r2SCAN run on zinc-blende ZnSe (F-43m), interstitial Ar finished: Bader charge on Ar for defect charge state q = +2 = -0.04 e, Bader charge on Ar for defect charge state q = 0 = -0.12 e
r2SCAN run on non-crystalline In–Ga–Zn oxide with [In]:[Ga]:[Zn] = 3:2:1, In atom (bonded to 6 O; 3.82 Å from the defect) at an O vacancy (charge +2; the missing O was bonded to 3 In and 1 Zn; nearest metals In at 2.3 Å, In at 2.3 Å, Zn at 2.5 Å, In at 2.5 Å and Ga at 3.4 Å) (remark: such values missed their lab check, which had only other elements; a learned potential made the glass; includes a lasting rearrangement of the glass) finished: indium-115 quadrupolar coupling C_Q = -104 MHz, quadrupole asymmetry parameter η = 0.52
r2SCAN run on amorphous In-Ga-Zn oxide (In:Ga:Zn = 2:1:3), O atom (bonded to 1 In and 3 Zn; 3.92 Å from the defect) at an O vacancy holding one H (charge +1; as H on metal; the missing O was bonded to 1 In, 1 Ga and 1 Zn; nearest metals Zn at 1.9 Å, In at 2.2 Å, In at 3.0 Å, Zn at 3.1 Å and Zn at 3.1 Å) (remark: not checked against measurements; a learned potential made the glass; includes a lasting rearrangement of the glass; without the cell's charged background, about 0.2 eV higher per unit of positive charge; with the core hole its sign may differ) finished: O 1s BE shift (initial state only) vs. mean O BE of the defect-free film = 0.03 eV, initial-state contribution to the O 1s binding energy shift, referenced to the same atom with no defect present = -0.03 eV
HSE06 run on alpha-aluminum(III) oxide (R-3c), Zr substituting for Al complexed with C substituting for Al, charge +1, spin 1/2, about C3 symmetry, nucleus: Zr with 6 O at 2.00 to 2.10 Å, part of the defect, 3.07 Å from the atom with the most spin (remark: this charge is never the stable one; the isotropic part is numerically unsure by about 3 MHz; the isotropic part lacks core polarization) finished: zirconium-91 principal hyperfine coupling (smallest in magnitude) = 3.36 MHz, A(⁹¹Zr) principal value (middle in magnitude) = 4.68 MHz, largest-magnitude principal value of the ⁹¹Zr hyperfine tensor = 4.68 MHz
rev-vdW-DF2 run on CH3 adsorbed on Al/Ir-terminated IrAl(110) precovered with 15.6 Ir per nm², 1.02 nm² cell (remark: an adsorbed state may be short-lived) finished: q_Bader(ads) = -0.08 e, adsorption-induced work function shift Δφ = -0.25 eV, top harmonic vibrational frequency of the adsorbed species = 3009 cm-1
harmonic transition-state theory on optB88-vdW//rev-vdW-DF2 run on the reaction ZrCl4* + AlCl2* → AlCl3* + ZrCl3* on Al-terminated D023-ZrAl3(110) (remark: the same calculation in rev-vdW-DF2 missed its lab check on barriers; close to its periodic image, so may depend on the cell's size) finished: base-10 logarithm of the per-site forward rate constant in s⁻¹ at 200 °C and unit coverages = 6.8, base-10 logarithm of the per-site forward rate constant in s⁻¹ at 300 °C and unit coverages = 7.8, base-10 logarithm of the per-site forward rate constant in s⁻¹ at 400 °C and unit coverages = 8.5, lg(k_rev/s⁻¹) at 300 °C, site-normalised, unit coverages = 11.6
PBEsol ΔSCF on r2SCAN+rVV10 geometries run on uncovered (0001) face of ruthenium, surface Ru atom (bonded to 9 Ru, and to W of the adsorbate; 0.1 Å below the adsorbate-free surface's top heavy atom) beside intact adsorbed W(NtBu)2(NMe2)2, 0.63 nm⁻² coverage (remark: its lab check passed, but had no case like this; partly dissociated, with a bond stretched by over 18%; at best metastable, as a reacted form is lower) finished: BE(Ru 3d5/2) relative to the Fermi edge with single-line experimental calibration = 279.75 eV, Ru 3d5/2 CLS relative to the substrate component = -0.24 eV
a mean-field microkinetic model on r2SCAN+rVV10//rev-vdW-DF2 (worse than guessing on published processes) run on thermal ALD of CuAl2 on Al/Cu-terminated θ-CuAl2(101) from Cu(P(CH3)3)Cp, then Al(CH3)2Cl, then H2, doses: 10 Pa for 2 s then 100 Pa for 10 s then 100 Pa for 10 s, with 5 s purges (remark: this model missed its lab check; the precursor already loosens a ligand as it lands; the model has no sink for the precursor's carbon, so any that stays limits growth; saturation is unsure, as dense layers rebuild the surface; unlimited, CVD-like growth from an endless supply of gas, with solid C favoured; the amount may depend on the film's assumed reach; the co-reactant alone keeps depositing its own metal) finished: net per-cycle Al growth at 400 °C = 52 atoms/nm², net per-cycle Cu growth at 400 °C = 31 atoms/nm²
HSE06 run on wurtzite GaN (P63mc), Cd on Ga's site next to interstitial F, in its lowest form at each charge (remark: the spin is unsure; not checked against measurements) finished: defect relaxation volume for q = 0 = 19.3 Å³, formation energy sensitivity to equibiaxial tensile strain in the (001) plane for the defect with charge 0, ∂E_form/∂ε = -255 meV/%, dE_f/dε for uniaxial stress ∥ [100] (ε > 0 in tension, q = 0, min. over orientations) = -92 meV/%, strain sensitivity of the defect formation energy under [100] uniaxial tensile stress, signed maximum over orientations (q = 0) = -76 meV/%
B2GP-PLYP-D3(BJ)//ωB97X-D3(BJ) run on gas-phase dissociative ionization e⁻ + Mg(OH)(hfac) → Mg(OH)⁺ + hfac + 2 e⁻, hfac: hexafluoroacetylacetonato (remark: not checked against measurements) finished: thermodynamic threshold (T = 0 K) = 12.99 eV
r2SCAN on HSE06 geometries run on rutile germanium(IV) oxide (P42/mnm), Ir substituting for Ge, charge 0, spin 1/2, about D2h symmetry, nucleus: Ge with 6 O at 1.86 to 1.92 Å, 2.92 Å from the atom with the most spin, mean of 2 alike (remark: the isotropic part lacks core polarization) finished: a_iso(⁷³Ge) = 3.19 MHz, uniaxial part (A∥ − A_iso)/2 of the Ge-73 hyperfine tensor = -0.06 MHz
CCSD(T)//ωB97X-D3(BJ) run on bimolecular gas-phase exchange TaBr5 + BCl3 → TaBr4Cl + BBrCl2 (remark: not checked against measurements) finished: molar reaction enthalpy ΔrH at T = 298 K = 8.6 kJ mol⁻¹
r2SCAN+rVV10 run on α-cristobalite SiO2(101) surface with 4.9 single silanol groups per nm², band of the O-H stretch of weakly hydrogen-bonded OH bonded to Si and Y (one mode per cell) at the reacting site after the step Y-O-H* + HfCl4 → Y-O-HfCl3* + HCl (earlier: YCp3 binds at O-H and loses Cp as CpH, then H2O replaces the grafted group's Cp with OH, releasing CpH (twice)), 1.6 nm² surface cell (remark: one OH had gained or lost an atom beforehand, which the equation doesn't show; the product may have lower forms) finished: ⟨d⟩ of the stretching bonds = 0.970 angstrom, Cartesian force constant of the bonded pair projected onto the bond axis = 45.1 eV/Å², H-bond length d(H···Cl) = 2.35 angstrom
optB88-vdW//rev-vdW-DF2 run on dissociation of adsorbed SiHCl3 into SiCl3* and H* on the Co/Si-terminated (100) surface of CoSi at a Cp precoverage of 1.9 nm⁻², supercell area of 1.56 nm² (remark: the same calculation in rev-vdW-DF2 missed its lab check on clean surfaces' barriers) finished: reaction barrier measured from the adsorbed reactant = 0.55 eV
HSE06 ΔSCF on r2SCAN+rVV10 geometries run on adsorbate-free Ge(100) with buckled Ge-Ge dimers in a p(2×2) arrangement, Cl atom (bonded to Ge of the surface) of the adsorbed product of the step SiCl3* → SiCl2* + Cl* (earlier: Si2Cl6 dissociates at its bond to SiCl3; SiCl3 = trichlorosilyl), 0.78 nm⁻² coverage (remark: its lab check passed, but had no case like this; the product may have lower forms) finished: Cl 2p3/2 core ionization energy (relative to the vacuum level of the surface with no adsorbate, calibrated using one experimental peak) = 203.01 eV
r2SCAN ΔSCF on r2SCAN+rVV10 geometries run on TiN(111), with a full layer of NH in the places of the next N, C atom (in C9H21O3Ti; bonded to 3 H and C; one of 6 alike) of the adsorbed product of the step N-H* + Ti(OiPr)4 → N-Ti(OiPr)3* + iPrOH, coverage 1.08 per nm² (remark: not checked against measurements; an idealized termination; the product may have lower forms; the hole is probably overscreened in this small cell) finished: core-level C 1s binding-energy shift (relative to C bonded to 3 H and C in gaseous Ti(OiPr)4, after adding the adsorbate-free surface's work function) = -1.41 eV, final-state (screening) part of the C 1s shift (relative to C bonded to 3 H and C in gaseous Ti(OiPr)4, after adding the adsorbate-free surface's work function) = -1.26 eV
r2SCAN on HSE06 geometries run on HfO2 (Pca21), F on O's site next to interstitial H, charge -1, spin 1/2, on the O site with 3 Hf at a mean 2.10 Å, about C1 symmetry, nucleus: Hf with 1 H at 1.98 Å, 6 O at 2.07 to 2.58 Å and 1 F at 2.54 Å, with the most spin (remark: hardly checked against measurements for such a metal; this charge is never the stable one; the electron may be partly the host's own; the orbital term is left out, and may be large; the isotropic part lacks core polarization) finished: ¹⁷⁷Hf isotropic hyperfine parameter a_iso = 36.4 MHz, ¹⁷⁷Hf dipolar HFC A_dip (A∥ = A_iso + 2A_dip) = 4.67 MHz
r2SCAN+rVV10 with PBEsol's Born charges and ε∞ run on a (110) superlattice of rock-salt MgO and ZnO, 3 and 1 cation planes in turn, stress-free, space group Pmmm, pseudocubic axes a ≤ b, single domain at 0 K and fixed strain (remark: not checked against measurements; r2SCAN+rVV10 misses the rise in permittivity seen in real (Be,Mg)O films) finished: finite-field dielectric constant along the stacking direction between ±1 MV/cm = 11.3, out-of-plane ΔP at E = 1 MV/cm = 0.92 μC/cm2, energy stored per unit volume at 1 MV/cm along the layer normal = 0.45 J/cm³
r2SCAN+rVV10//rev-vdW-DF2 run on reaction Ni(Me-amd)2* → Ni(CH3NC(CH3)NCH2)(Me-amd)* + H* on Al/Ni-terminated NiAl(110) precovered with 1.8 CH3CH(CH2)CH3 per nm², 1.64 nm² cell, Me-amd: N,N'-dimethylacetamidinate (remark: the same calculation in rev-vdW-DF2 missed its lab check on clean surfaces' barriers) finished: reaction barrier measured from the adsorbed reactant = 0.78 eV, ETS − E(gas-phase reactant) = -2.36 eV, transition-state destabilisation relative to the clean surface, both energies referenced to the gas (positive = less stable) = 0.12 eV
r2SCAN run on amorphous oxide of In and Ga in the atomic ratio 1:2, Ga atom (bonded to 5 O; to 4 O without the defect; 3.81 Å from the defect) at interstitial H (charge +1; as a hydroxyl; nearest metals Ga at 2.5 Å, Ga at 2.6 Å, Ga at 2.8 Å, Ga at 2.9 Å and In at 3.1 Å) (remark: not checked against measurements; a learned potential made the glass; includes a lasting rearrangement of the glass; without the cell's charged background, about 0.2 eV higher per unit of positive charge; with the core hole its sign may differ) finished: Ga 1s BE shift (initial state only) vs. mean Ga BE of the defect-free film = -0.05 eV, initial-state contribution to the Ga 1s binding energy shift, referenced to the same atom with no defect present = 0.21 eV
optB86b-vdW on r2SCAN geometries run on niobium(III) nitride (P-6m2), Cr dissolved, chemical potentials bounded by the elemental phases or spontaneous vacancy formation, competing compounds not considered (remark: not checked against measurements) finished: equilibrium activation energy for diffusion by the interstitial mechanism, relative to its most stable site (Nb-rich limit) = 8.47 eV, equilibrium activation energy for diffusion by the interstitial mechanism, relative to its most stable site (N-rich limit) = 11.14 eV
harmonic transition-state theory on r2SCAN+rVV10//rev-vdW-DF2 run on reaction Rh(CH2CHCHCH2)(Cp)* → Rh(CH2CHCCH2)(Cp)* + H* on Rh(211) precovered with 7.9 O per nm², supercell area of 1.78 nm² (remark: the same calculation in rev-vdW-DF2 missed its lab check on clean surfaces' barriers; the surface itself rearranges; the layer rearranges into a higher form than its reference, and a lower one may exist; the slab's lower magnetic state isn't used; may be too fast, as any rise to the separated fragments isn't counted) finished: log10 kf(200 °C) in s⁻¹ = 4.9, log10 kf(300 °C) in s⁻¹ = 6.5, log10 kf(400 °C) in s⁻¹ = 7.6, log10 of the reactive sticking coefficient at 300 °C, neglecting site blocking by the layer = 0.0
r2SCAN+rVV10 run on Cl-covered Ge(001)-2×1, reaction GeH4(g) + Cl* → GeH3* + HCl(g) (exchange with a surface group; the two bonds swap partners) at a surface Sn atom next to Ge, 2.56 nm² cell (remark: not checked against measurements) finished: surface reaction barrier from the adsorbed reactant, E_act = 1.48 eV, ETS − E(separated reactants) = 1.31 eV, reverse barrier from the adsorbed products = 1.39 eV, effective energy barrier including the desorption step (largest climb from any state to any later state) = 1.48 eV
r2SCAN-D4/SMD//B3LYP-D4 run on aqueous-phase oxidation of the Ge-Ge bond of GeH(OH)2-GeH3 (Ge cluster model) by H2O2 + HF, 3 more explicit waters, c(etchant) = 1 mol/L, etchant preassembled, oxidation in multiple steps (remark: this method missed its lab check; the change with temperature is unreliable; ωB97M-V's barriers for Ge and SiGe are far above those from measured etch rates) finished: log10 of the Eyring rate constant per bond (s⁻¹) at 80 °C and 1 M preassociated etchant = -2.5
r2SCAN molecular dynamics run on bare a-InGaZnO4 modified by 2:1 Cl-for-O replacement (0.9/nm²), recoil ejection of ZnCl from the surface, outward-normal kick to the whole ZnCl group incl. shared ligands, 2 Zn-O, 1 Zn-Cl and 1 Cl-Zn bonds to the surface, Zn 1.37 Å below the highest atom, 1.16 nm² cell, 0 K, one trajectory, 12.04 eV recoil (remark: a learned potential made the glass) finished: increase in potential energy at t = 92.63 fs = 5.56 eV, increase in potential energy at t = 113.88 fs = 6.61 eV, increase in potential energy at t = 138.23 fs = 7.24 eV, increase in potential energy at t = 167.68 fs = 7.63 eV
rev-vdW-DF2//r2SCAN+rVV10 run on α-AlF3(01-12) with one added AlF3 unit, ligand transfer F* + AlH(CH3)2 → H* + AlF(CH3)2, which hands H to the added Al atom (originally bonded to 5 F), 1.92 nm² cell (remark: not checked against measurements) finished: energy of the lowest-energy bound state located relative to the separated reactants = -2.79 eV, energy change from the most tightly bound state found to the separated products = 2.51 eV
PBEsol on HSE06 geometries run on cubic diamond (carbon), Pt substitutional, defect charge +1, electron spin 1/2, point symmetry close to C_3v finished: sum of C atomic spin populations = 0.77 electrons, sum of Pt atomic spin populations = 0.23 electrons
rev-vdW-DF2 on r2SCAN+rVV10 geometries run on one Se atom on free-standing monolayer h-BN with a Stone-Wales defect, the relaxed defect's two sides differ, and one is called the upper (remark: r2SCAN+rVV10 missed the one such barrier measured; bonds of the sheet break open; new bonds form within the sheet; a lower site may be missing; the atom heals the defect; the atom probably desorbs more easily than it passes; partly strain, at r2SCAN+rVV10's lattice constant) finished: ΔE‡ for passage from above, landing-site reference = 3.61 eV, ΔE‡ for passage from below, landing-site reference = 3.61 eV
rev-vdW-DF2 on r2SCAN+rVV10 geometries run on borosilicate glass with four B to 15 Si (modelled as Si30B8O72), one CO2 molecule, at one cell's bottleneck, in a ring of 6 Si, 2 B and 8 O atoms, centred 1.98 Å from the nearest atom of the undisturbed glass, closest contact C to O 2.32 Å (remark: not checked against measurements; the glass is a bond-switching model) finished: energy barrier for permeation from the gas phase to the highest saddle point on the most favourable path through the glass = 0.83 eV, diffusion barrier (highest point on the lowest-barrier path through the glass, relative to the lowest-energy site) = 1.26 eV
ωB97M-V/SMD//B3LYP-D4 with no outer waters run on aqueous [TeF3(OH)], seesaw, singlet finished: min. Te-F Wiberg bond order (WBO) = 0.48, maximum Te–F Wiberg bond index = 0.60, tellurium–hydroxo Wiberg bond order (WBO) = 0.83
r2SCAN+rVV10 run on otherwise clean Si0.5Ge0.5(001)-2×1, strained to the lattice of Si (−2.0%), reaction SnH3* → SnH2* + H* (decomposition of an adsorbed fragment; the group's H moves to a surface Si atom that is three or more bonds from its site, and its Sn atom bonds to a surface Si atom that is two bonds from its site) at the two atoms of one dimer (Si-SnH3 and Si-H), 2.36 nm² cell (remark: one random arrangement of the alloy) finished: R(H-Si) in the transition-state geometry, new bond = 1.53 angstrom, R(Sn-Si) in the transition-state geometry, new bond = 4.18 angstrom, transition-state interatomic distance of the Sn–H bond broken in the reaction = 2.45 angstrom, lower bound on ν_imag at the transition state = 46 cm-1
harmonic transition-state theory on rev-vdW-DF2 run on reaction Ni(CH2CHCH2)(Cp)* → Ni(cyclo[CCHCHCHCH])(CH2CHCH2)* + H* on Ni/Si-terminated NiSi(111) precovered with 2.6 H per nm², supercell area of 1.16 nm² (remark: this method missed its lab check on clean surfaces' barriers; the layer rearranges into a higher form than its reference, and a lower one may exist; may be too fast, as any rise to the separated fragments isn't counted) finished: log10 kf(200 °C) in s⁻¹ = 5.0, log10 kf(300 °C) in s⁻¹ = 6.5, log10 kf(400 °C) in s⁻¹ = 7.6